Simulation summary

When InGa6As5Sb2 (space group Imm2) (+2% biaxial strain in the (001) plane) is calculated with DFT (PBEsol), the volume is 25.5 Å³/atom.